## Ge₅C (#44)
GFN1-xTB (tight binding) results
volume: 20 Å3/atom